Relaxed structures from a DFT study of CHNH adsorbed on Al/Ru-terminated RuAl(110)

They can include metastable forms and reference structures, such as a clean host or a free molecule. Learned potentials proposed many of the starting structures, and made any amorphous part.

A slab (Al32CH2NRu32), relaxed in rev-vdW-DF2 with the first 32 atoms held:
68
Lattice="10.3674 0 0 -3.4558 9.7744 0 0 0 22.5" pbc="T T F"
Ru 0.864 1.222 6
Al 3.456 1.222 6
Ru 6.048 1.222 6
Al 8.639 1.222 6
Al 0 3.665 6
Ru 2.592 3.665 6
Al 5.184 3.665 6
Ru 7.776 3.665 6
Ru -0.864 6.109 6
Al 1.728 6.109 6
Ru 4.32 6.109 6
Al 6.912 6.109 6
Al -1.728 8.553 6
Ru 0.864 8.553 6
Al 3.456 8.553 6
Ru 6.048 8.553 6
Al 0 0 8.116
Ru 2.592 0 8.116
Al 5.184 0 8.116
Ru 7.776 0 8.116
Ru -0.864 2.444 8.116
Al 1.728 2.444 8.116
Ru 4.32 2.444 8.116
Al 6.912 2.444 8.116
Al -1.728 4.887 8.116
Ru 0.864 4.887 8.116
Al 3.456 4.887 8.116
Ru 6.048 4.887 8.116
Ru -2.592 7.331 8.116
Al 0 7.331 8.116
Ru 2.592 7.331 8.116
Al 5.184 7.331 8.116
Ru 0.875 1.214 10.211
Ru 6.056 1.211 10.213
Al 8.637 1.229 10.21
Al 3.48 1.253 10.156
Al -0.02 3.654 10.198
Ru 2.579 3.673 10.204
Al 5.175 3.655 10.224
Ru 7.762 3.665 10.199
Ru -0.851 6.121 10.249
Al 1.74 6.12 10.207
Ru 4.326 6.1 10.202
Al 6.912 6.121 10.214
Al 3.447 8.547 10.205
Ru 6.039 8.554 10.207
Al -1.743 8.543 10.252
Ru 0.835 8.554 10.253
Al 10.298 0.044 12.286
Al 1.7 2.428 12.341
Ru 4.277 2.37 12.31
Ru 9.479 2.465 12.306
Ru 0.918 4.819 12.269
Al 3.503 4.847 12.341
Ru 6.067 4.883 12.301
Al 8.636 4.893 12.299
Ru 2.663 7.306 12.3
Al 5.226 7.324 12.326
Al 1.734 9.739 12.349
Ru 4.3 9.768 12.304
Ru 2.567 0.058 12.375
Al 6.881 2.442 12.35
Al 0.136 7.235 12.411
Ru -2.6 7.423 12.418
C -1.618 8.652 13.845
N -1.023 7.4 13.953
H -2.134 9.04 14.737
H -1.182 6.854 14.807

A slab (Al32CH2NRu32), relaxed in rev-vdW-DF2 with the first 32 atoms held:
68
Lattice="10.3674 0 0 -3.4558 9.7744 0 0 0 22.5" pbc="T T F"
Ru 0.864 1.222 6
Al 3.456 1.222 6
Ru 6.048 1.222 6
Al 8.639 1.222 6
Al 0 3.665 6
Ru 2.592 3.665 6
Al 5.184 3.665 6
Ru 7.776 3.665 6
Ru -0.864 6.109 6
Al 1.728 6.109 6
Ru 4.32 6.109 6
Al 6.912 6.109 6
Al -1.728 8.553 6
Ru 0.864 8.553 6
Al 3.456 8.553 6
Ru 6.048 8.553 6
Al 0 0 8.116
Ru 2.592 0 8.116
Al 5.184 0 8.116
Ru 7.776 0 8.116
Ru -0.864 2.444 8.116
Al 1.728 2.444 8.116
Ru 4.32 2.444 8.116
Al 6.912 2.444 8.116
Al -1.728 4.887 8.116
Ru 0.864 4.887 8.116
Al 3.456 4.887 8.116
Ru 6.048 4.887 8.116
Ru -2.592 7.331 8.116
Al 0 7.331 8.116
Ru 2.592 7.331 8.116
Al 5.184 7.331 8.116
Ru 0.868 1.214 10.208
Al 3.462 1.223 10.21
Ru 6.051 1.208 10.199
Al 8.649 1.226 10.212
Al 5.176 3.643 10.198
Ru 2.577 3.675 10.212
Ru 7.779 3.682 10.249
Al 1.748 6.143 10.157
Ru 4.331 6.099 10.204
Al 6.917 6.124 10.207
Al -1.731 8.542 10.206
Al 3.448 8.541 10.224
Ru 0.85 8.558 10.214
Ru 6.036 8.557 10.201
Al -0.007 3.647 10.253
Ru -0.853 6.082 10.252
Ru 7.764 0.018 12.3
Al 10.346 0.037 12.326
Al 1.788 2.394 12.287
Ru 4.345 2.428 12.306
Al 6.915 2.443 12.298
Al 3.448 4.856 12.341
Ru 5.963 4.916 12.269
Ru 2.536 7.268 12.31
Al 5.128 7.363 12.342
Ru 7.726 7.389 12.301
Al 1.736 9.746 12.35
Ru -0.865 9.754 12.303
Ru -0.777 2.464 12.419
Ru 0.924 4.885 12.375
Al 8.504 4.982 12.409
Al -0.038 7.325 12.351
C 0.054 3.802 13.845
N -1.324 3.943 13.953
H 0.593 3.449 14.74
H 8.583 3.614 14.809

A slab (Al32CH2NRu32), relaxed in rev-vdW-DF2 with the first 32 atoms held:
68
Lattice="10.3674 0 0 -3.4558 9.7744 0 0 0 22.5" pbc="T T F"
Ru 0.864 1.222 6
Al 3.456 1.222 6
Ru 6.048 1.222 6
Al 8.639 1.222 6
Al 0 3.665 6
Ru 2.592 3.665 6
Al 5.184 3.665 6
Ru 7.776 3.665 6
Ru -0.864 6.109 6
Al 1.728 6.109 6
Ru 4.32 6.109 6
Al 6.912 6.109 6
Al -1.728 8.553 6
Ru 0.864 8.553 6
Al 3.456 8.553 6
Ru 6.048 8.553 6
Al 0 0 8.116
Ru 2.592 0 8.116
Al 5.184 0 8.116
Ru 7.776 0 8.116
Ru -0.864 2.444 8.116
Al 1.728 2.444 8.116
Ru 4.32 2.444 8.116
Al 6.912 2.444 8.116
Al -1.728 4.887 8.116
Ru 0.864 4.887 8.116
Al 3.456 4.887 8.116
Ru 6.048 4.887 8.116
Ru -2.592 7.331 8.116
Al 0 7.331 8.116
Ru 2.592 7.331 8.116
Al 5.184 7.331 8.116
Ru 0.869 1.218 10.239
Al 3.457 1.204 10.229
Ru 6.048 1.222 10.204
Al 8.643 1.231 10.227
Al -0.007 3.659 10.226
Ru 2.602 3.675 10.193
Al 5.184 3.667 10.207
Ru 7.77 3.669 10.219
Ru -0.864 6.109 10.204
Al 1.729 6.11 10.209
Ru 4.32 6.109 10.212
Al 6.91 6.108 10.207
Ru 0.869 8.549 10.216
Ru 6.042 8.54 10.194
Al -1.711 8.557 10.228
Al 3.455 8.551 10.209
Al 5.157 0.01 12.315
Al 6.949 2.428 12.316
Al 1.789 2.513 12.304
Ru 4.355 2.47 12.292
Al -1.702 4.859 12.316
Ru 0.882 4.922 12.299
Al 3.465 4.898 12.345
Ru 6.059 4.878 12.305
Ru 2.585 7.337 12.306
Al 5.178 7.318 12.345
Ru 7.763 7.29 12.292
Al -0.018 7.353 12.315
Ru 4.294 9.746 12.299
Al 6.866 9.696 12.306
Ru 2.565 0.018 12.378
Ru -0.788 2.392 12.412
N 1.385 0.846 13.945
C 0.281 1.638 13.924
H 1.727 0.594 14.882
H -0.105 1.918 14.922

A slab (Al32CH2NRu32), relaxed in rev-vdW-DF2 with the first 32 atoms held:
68
Lattice="10.3674 0 0 -3.4558 9.7744 0 0 0 22.5" pbc="T T F"
Ru 0.864 1.222 6
Al 3.456 1.222 6
Ru 6.048 1.222 6
Al 8.639 1.222 6
Al 0 3.665 6
Ru 2.592 3.665 6
Al 5.184 3.665 6
Ru 7.776 3.665 6
Ru -0.864 6.109 6
Al 1.728 6.109 6
Ru 4.32 6.109 6
Al 6.912 6.109 6
Al -1.728 8.553 6
Ru 0.864 8.553 6
Al 3.456 8.553 6
Ru 6.048 8.553 6
Al 0 0 8.116
Ru 2.592 0 8.116
Al 5.184 0 8.116
Ru 7.776 0 8.116
Ru -0.864 2.444 8.116
Al 1.728 2.444 8.116
Ru 4.32 2.444 8.116
Al 6.912 2.444 8.116
Al -1.728 4.887 8.116
Ru 0.864 4.887 8.116
Al 3.456 4.887 8.116
Ru 6.048 4.887 8.116
Ru -2.592 7.331 8.116
Al 0 7.331 8.116
Ru 2.592 7.331 8.116
Al 5.184 7.331 8.116
Ru 0.865 1.225 10.214
Al 3.458 1.225 10.217
Ru 6.048 1.225 10.208
Al 8.641 1.21 10.218
Al 0.005 3.671 10.199
Ru 2.594 3.667 10.208
Al 5.178 3.659 10.164
Ru 7.772 3.663 10.219
Ru -0.886 6.119 10.218
Al 1.716 6.107 10.218
Ru 4.318 6.105 10.219
Ru 6.064 8.536 10.218
Al -1.719 8.565 10.19
Ru 0.867 8.554 10.214
Al 3.458 8.56 10.199
Al 6.905 6.101 10.287
Al 5.151 0.049 12.337
Al 10.344 0.008 12.349
Al 1.784 2.429 12.338
Al 6.967 2.407 12.346
Ru -0.826 2.455 12.29
Ru 4.376 2.524 12.29
Ru 0.834 4.865 12.301
Al 3.402 4.928 12.346
Al 8.625 4.87 12.306
Al 0.015 7.312 12.348
Al 5.173 7.312 12.306
Ru 2.59 7.372 12.29
Ru 4.309 9.739 12.301
Ru -0.879 9.753 12.297
Ru -2.57 7.362 12.428
Ru 6.029 4.863 12.489
C 6.574 5.636 14.234
N 7.33 6.7 14.317
H 6.227 5.149 15.166
H 7.602 7.078 15.23

A slab (Al32CH2NRu32), relaxed in rev-vdW-DF2 with the first 32 atoms held:
68
Lattice="10.3674 0 0 -3.4558 9.7744 0 0 0 22.5" pbc="T T F"
Ru 0.864 1.222 6
Al 3.456 1.222 6
Ru 6.048 1.222 6
Al 8.639 1.222 6
Al 0 3.665 6
Ru 2.592 3.665 6
Al 5.184 3.665 6
Ru 7.776 3.665 6
Ru -0.864 6.109 6
Al 1.728 6.109 6
Ru 4.32 6.109 6
Al 6.912 6.109 6
Al -1.728 8.553 6
Ru 0.864 8.553 6
Al 3.456 8.553 6
Ru 6.048 8.553 6
Al 0 0 8.116
Ru 2.592 0 8.116
Al 5.184 0 8.116
Ru 7.776 0 8.116
Ru -0.864 2.444 8.116
Al 1.728 2.444 8.116
Ru 4.32 2.444 8.116
Al 6.912 2.444 8.116
Al -1.728 4.887 8.116
Ru 0.864 4.887 8.116
Al 3.456 4.887 8.116
Ru 6.048 4.887 8.116
Ru -2.592 7.331 8.116
Al 0 7.331 8.116
Ru 2.592 7.331 8.116
Al 5.184 7.331 8.116
Ru 0.866 1.226 10.219
Al 3.467 1.224 10.217
Ru 6.069 1.212 10.218
Al 0.005 3.672 10.164
Ru 2.589 3.664 10.208
Al 5.177 3.66 10.199
Ru 7.779 3.668 10.22
Ru -0.864 6.106 10.209
Al 1.726 6.106 10.217
Ru 4.319 6.106 10.214
Al 6.91 6.121 10.217
Al -1.73 8.545 10.199
Al 3.447 8.54 10.19
Ru 0.861 8.551 10.214
Ru 6.031 8.569 10.218
Al 8.645 1.23 10.287
Al 0.011 0.019 12.305
Al 5.169 0.019 12.348
Al 1.781 2.404 12.346
Ru 4.349 2.465 12.301
Al 6.925 2.461 12.305
Ru 0.808 4.808 12.289
Al 3.4 4.902 12.337
Ru 6.009 4.876 12.29
Al 8.584 4.924 12.346
Al 0.032 7.283 12.337
Al 5.206 7.323 12.348
Ru -2.582 7.366 12.301
Ru 2.607 7.352 12.297
Ru -0.863 9.735 12.29
Ru 4.298 9.744 12.43
Ru -0.846 2.469 12.488
C 8.977 1.699 14.235
N 8.223 0.635 14.317
H 7.954 0.253 15.23
H 9.324 2.188 15.166
